[r2SCAN+rVV10] ordered Hf0.5Zr0.5SiO4 (I-4, #82) (remark: doubtful: it includes the strain energy of another functional's geometry): formation energy = -3.4 eV/atom
[DFT (r2SCAN)] Ni3S2 (nickel subsulphide) (R32, #155) (remark: doubtful: it includes the strain energy of another functional's geometry): formation energy = -0.5 eV/atom; vs experiment: formation enthalpy -202.9 kJ/mol (298 K)
[SCAN] ordered Sn0.5Ge0.5SSe (Pm, #6), two-dimensional (2D) nanosheet, 1-layer (remark: doubtful: it includes the strain energy of another functional's geometry): formation energy = -0.3 eV/atom
[DFT-PBEsol] VZrHf2N4 (Cmmm, #65): formation energy = -1.7 eV/atom
[PET-OMat-S (machine-learned potential)] Mo3ReS5Se3 (Pm, #6) (remark: doubtful: it includes the strain energy of another functional's geometry): formation energy = -0.6 eV/atom
[MACE-MPA-0 (machine-learned potential)] SrB4S7 (Pmn21, #31): formation energy = -0.7 eV/atom
[DFT-PBE] NiPtFe2 (C2/m, #12): formation energy = -0.1 eV/atom
[PET-OMAD-S (machine-learned potential)] SnSi2Ge3 (P3m1, #156): formation energy = 0.1 eV/atom
[DFT (LDA)] TaTe2 (tantalum ditelluride) (P63mc, #186) (remark: doubtful: it includes the strain energy of another functional's geometry): formation energy = -0.3 eV/atom
[DFT (LDA)] Ga3In3S3TeSe2, two-dimensional (2D) nanosheet (remark: doubtful: it includes the strain energy of another functional's geometry): formation energy = -0.5 eV/atom
[SevenNet-l3i5 (machine-learned potential)] PbFCl (P63/mmc, #194): formation energy = -1.8 eV/atom; vs experiment: PbFCl (P4/nmm): formation enthalpy -534.7 kJ/mol (298 K)
[DFT (r2SCAN)] Ti2HfWO8 (P2, #3) (remark: doubtful: it includes the strain energy of another functional's geometry): formation energy = -3.1 eV/atom